According to r2SCAN+rVV10, UNd2Cs2S6 (space group C2/m) has a U spin moment magnitude (with SOC, without 4f moments) of 1.77 μB.
At the r2SCAN level, NpDyBa2O6 (space group C2/m) shows a Np spin moment magnitude (with SOC, without 4f moments) of 1.70 μB.
According to r2SCAN+rVV10, NpHo3K3S8 (space group R-3m) has a Np spin moment magnitude (with SOC, without 4f moments) of 2.77 μB.
According to r2SCAN+rVV10, Cs3Ho3US8 (space group R-3m) has a U spin moment magnitude (with SOC, without 4f moments) of 1.77 μB.